## FrMgNiF6 (Imma, #74)
r²SCAN+U results
separation of the two highest valence bands in the VBM spin channel: 0.00 eV